DFT results

- O interstitial near the amorphous ZrO₂/amorphous Al₂O₃ interface, depth 4.4 Å in amorphous ZrO₂ measured from interface 2, bonds to 2 O and 1 Zr in the +2 charge state and to 3 Zr in the -2 state: TASK (remark: one site in one model; shallow levels aren't counted; includes a wider rearrangement of the stack; the defect moves or rebonds away from this site; its depth differs with its charge) equilibrium charge state for EF = E_VBM of a-ZrO₂ 1 e, charge state of lowest formation energy at the conduction band minimum of amorphous ZrO₂ -2 e